First-principles data

1. Al(CH2CHCH2)(CH3)2 adsorbed on the (10-11) facet of Ni2Al3 with Al as the terminating layer: r²SCAN+rVV10//rev-vdW-DF2 (remark: the same calculation in rev-vdW-DF2 missed its lab check) adsorption energy E_ads (negative = bound) -2.38 eV, formation energy relative to Al(s), CH4(g) and H2(g) 2.66 eV